LiMnBi (P4/nmm) by r²SCAN → hole eff. mass (directional harmonic avg.) 0.328 m₀, highest spin moment of any atom 4.156 μ_B
Cs4Ge2Cl4IBr3 (Amm2) by GGA-PBEsol → hole eff. mass (directional harmonic avg.) 0.238 m₀, median optical excitation energy 5.373 eV
K1 Li4 Rb3 Te4 (I4mm), -0.5% (001) biaxial strain by HSE (remark: doubtful) → hole eff. mass (directional harmonic avg.) 0.780 m₀
Be2 Cd4 Hg1 Mg1 Te8 (Imm2), strained +3.6% in shear between [001] and [010] by GGA-PBEsol → hole eff. mass (directional harmonic avg.) 0.203 m₀, E(ε) − E(0) 2.889 meV per atom, shear stress component 0.834 GPa
Cd2HgSSe2 (Cmc21) by r²SCAN → hole eff. mass (directional harmonic avg.) 0.229 m₀
Cd1 Cu2 S2 Se2 Si1 (C2), strained +0.75% in shear between [100] and [010] by r2SCAN+D4+SOC → hole eff. mass (directional harmonic avg.) 0.425 m₀, E(ε) − E(0) 0.143 meV per atom, shear stress component 0.300 GPa
Ag1 Al1 O8 Se2 (C2/m) by r²SCAN (remark: doubtful) → hole eff. mass (directional harmonic avg.) 5.189 m₀
Pb2 S1 Sn1 Te2 (Imm2) by r²SCAN → hole eff. mass (directional harmonic avg.) 0.095 m₀